[DFT-PBEsol] Cd3Zn3S2Se4 (space group P3m1), neutral Cd-on-Zn antisite (next to 3 S and 1 Se), 48-atom cell, from the pure elements: defect formation enthalpy ΔH_f = 0.0 eV
[r2SCAN+SOC] orthorhombic SnSi5C3Ge3 (space group Pmm2, orthorhombic), neutral Sn-on-Si antisite defect (Sn_{Si}) (site 4 of 5), 48-atom cell, from the pure elements (remark: doubtful: it includes the strain energy of another functional's geometry): defect formation enthalpy ΔH_f = 0.7 eV
[DFT (r2SCAN)] tetragonal PdRh2Se4 (space group I41/amd, tetragonal), neutral Rh vacancy defect (Vac_{Rh}), 28-atom cell, from the pure elements: defect formation enthalpy ΔH_f = 2.5 eV
[hybrid DFT (HSE06)] orthorhombic Si4C3Ge (space group Pmc21, orthorhombic), neutral Si vacancy defect (Vac_{Si}) (next to 3 C), 32-atom cell, from the pure elements (remark: doubtful: it includes the strain energy of another functional's geometry): defect formation enthalpy ΔH_f = 4.0 eV
[BEEF-vdW] monoclinic PtZn3 (space group C2/m, monoclinic), neutral Zn vacancy defect (Vac_{Zn}) (site 1 of 3), 32-atom cell, Pt-rich (remark: doubtful: it includes the strain energy of another functional's geometry): defect formation enthalpy ΔH_f = -0.1 eV
[rMS-RPBEl] cubic UNi4Zn (space group F-43m, cubic), neutral Zn vacancy defect (Vac_{Zn}), 24-atom cell, from the pure elements (remark: doubtful: it includes the strain energy of another functional's geometry): defect formation enthalpy ΔH_f = 1.5 eV
[hybrid DFT (HSE06)] Cs3GeF7 (space group P4/mbm), neutral Cs vacancy (10-fold site), 44-atom cell, from the pure elements (remark: doubtful: it includes the strain energy of another functional's geometry): defect formation enthalpy ΔH_f = 6.5 eV
[r2SCAN+D4] monoclinic ordered In1.5Ga1.5N2As (space group Cm, monoclinic), neutral Ga-on-In antisite defect (Ga_{In}) (next to 1 N), 36-atom cell, from the pure elements: defect formation enthalpy ΔH_f = -1.0 eV
[rVV10] orthorhombic AuInTe2 (space group Pbcn, orthorhombic), neutral Au vacancy defect (Vac_{Au}), 32-atom cell, from the pure elements (remark: doubtful): defect formation enthalpy ΔH_f = 0.5 eV
[r2SCAN+D3(BJ)] HfZrSe2Te2 (space group P3m1), neutral Zr vacancy (site 1 of 2), 48-atom cell, from the pure elements (remark: doubtful: the cell, or its vacuum, may be too small for this result): defect formation enthalpy ΔH_f = 5.4 eV
[TM] monoclinic Si5C (space group P2/m, monoclinic), neutral Si vacancy defect (Vac_{Si}) (site 1 of 5), 24-atom cell, Si-rich (remark: doubtful: it includes the strain energy of another functional's geometry): defect formation enthalpy ΔH_f = 1.6 eV
[r2SCAN+SOC] tetragonal Zr4Au3In (space group P4/mmm, tetragonal), neutral Au self-interstitial (Au_{i}), 32-atom cell, from the pure elements (remark: doubtful: it includes the strain energy of another functional's geometry): defect formation enthalpy ΔH_f = 1.5 eV
[hybrid DFT (HSE06)] cubic Mg4AlNbO8 (space group F-43m, cubic), neutral Nb vacancy defect (Vac_{Nb}), 56-atom cell, from the pure elements (remark: doubtful: it includes the strain energy of another functional's geometry): defect formation enthalpy ΔH_f = 18.6 eV
[DFT-PBEsol] orthorhombic Sr2IrAuIn4 (space group Amm2, orthorhombic), neutral Au-on-Ir antisite defect (Au_{Ir}), 32-atom cell, from the pure elements: defect formation enthalpy ΔH_f = -0.7 eV
[DFT (r2SCAN)] trigonal ordered InP0.5Sb0.5 (space group P3m1, trigonal), neutral Sb vacancy defect (Vac_{Sb}) (site 2 of 3), 36-atom cell, from the pure elements (remark: doubtful: it includes the strain energy of another functional's geometry): defect formation enthalpy ΔH_f = 2.1 eV
[PET-OMat-S (machine-learned potential)] cubic HfAuAl (space group F-43m, cubic), neutral Au-on-Al antisite defect (Au_{Al}), 48-atom cell, from the pure elements: defect formation enthalpy ΔH_f = 0.6 eV
[r2SCAN+SOC] tetragonal MgMoRh2 (space group P4/mmm, tetragonal), neutral Rh vacancy defect (Vac_{Rh}), 32-atom cell, from the pure elements (remark: doubtful: it includes the strain energy of another functional's geometry): defect formation enthalpy ΔH_f = 2.5 eV
[optB86b-vdW] tetragonal Mo3Pt2Cu3 (space group P-4m2, tetragonal), neutral Mo-on-Cu antisite defect (Mo_{Cu}) (next to 4 Cu, 4 Mo and 4 Pt), 32-atom cell, from the pure elements (remark: doubtful: it includes the strain energy of another functional's geometry): defect formation enthalpy ΔH_f = -0.2 eV
[rVV10] trigonal ordered WSSe0.5Te0.5 (space group P3m1, trigonal), neutral S vacancy defect (Vac_{S}) (site 1 of 4), 36-atom cell, from the pure elements: defect formation enthalpy ΔH_f = 3.6 eV
[DFT (r2SCAN)] Fe2PtPdNi8 (space group P4/mmm), neutral Ni vacancy (site 3 of 3), 48-atom cell, from the pure elements: defect formation enthalpy ΔH_f = 1.4 eV
[hybrid DFT (HSE06)] tetragonal AgSn2GeAs4 (space group I-42m, tetragonal), neutral Ag vacancy defect (Vac_{Ag}), 32-atom cell, from the pure elements (remark: doubtful: it includes the strain energy of another functional's geometry): defect formation enthalpy ΔH_f = -0.1 eV
[PET-OMAD-S (machine-learned potential)] triclinic Pb3Cd3S5Se (space group P1, triclinic), neutral Pb-on-S antisite defect (Pb_{S}) (site 3 of 5), 24-atom cell, from the pure elements: defect formation enthalpy ΔH_f = 2.7 eV
[hybrid DFT (HSE06)] monoclinic Ti3Pt4Si4 (space group C2/m, monoclinic), neutral Si vacancy defect (Vac_{Si}) (next to 2 Pt, 1 Si and 6 Ti), 33-atom cell, from the pure elements (remark: doubtful: it includes the strain energy of another functional's geometry): defect formation enthalpy ΔH_f = 2.8 eV
[PET-MAD-S 1.6+D3(BJ) (machine-learned potential)] orthorhombic ZrI2Cl (space group Amm2, orthorhombic), neutral I vacancy defect (Vac_{I}) (site 3 of 3), 32-atom cell, from the pure elements: defect formation enthalpy ΔH_f = 3.3 eV
[DFT (r2SCAN)] monoclinic RbAlS2 (space group C2, monoclinic), neutral S self-interstitial (S_{i}), 32-atom cell, from the pure elements (remark: doubtful: it includes the strain energy of another functional's geometry): defect formation enthalpy ΔH_f = 0.1 eV
[DFT-PBEsol] tetragonal Sc2IrCu (space group P4/mmm, tetragonal), neutral Sc-on-Ir antisite defect (Sc_{Ir}), 32-atom cell, from the pure elements: defect formation enthalpy ΔH_f = 3.1 eV
[AM05] trigonal Ba3OS2 (space group P-3m1, trigonal), neutral Ba vacancy defect (Vac_{Ba}) (next to 3 O and 3 S), 24-atom cell, from the pure elements: defect formation enthalpy ΔH_f = 6.9 eV
[MACE-MPA-0 (machine-learned potential)] hexagonal RbScTe2 (space group P63/mmc, hexagonal), neutral Rb vacancy defect (Vac_{Rb}), 32-atom cell, from the pure elements: defect formation enthalpy ΔH_f = 1.7 eV
[PBEsol+D3] orthorhombic InGa3Al2N6 (space group C222, orthorhombic), neutral H in an interstitial position (H_{i}), 24-atom cell, from the pure elements (remark: doubtful: it includes the strain energy of another functional's geometry): defect formation enthalpy ΔH_f = 2.6 eV
[hybrid DFT (HSE06)] Zr2FeSi2 (space group C2/m), neutral Fe-on-Si antisite (9-fold site), 30-atom cell, from the pure elements (remark: doubtful: it includes the strain energy of another functional's geometry): defect formation enthalpy ΔH_f = -0.5 eV
[hybrid DFT (HSE06)] tetragonal Ca2Ru3CoGe4 (space group P-4m2, tetragonal), neutral Ge vacancy defect (Vac_{Ge}) (next to 1 Ge and 4 Ru), 30-atom cell, from the pure elements (remark: doubtful: it includes the strain energy of another functional's geometry): defect formation enthalpy ΔH_f = 3.7 eV
[DFT (r2SCAN)] trigonal In4N3P (space group P3m1, trigonal), neutral In vacancy defect (Vac_{In}) (site 2 of 4), 32-atom cell, from the pure elements: defect formation enthalpy ΔH_f = 5.3 eV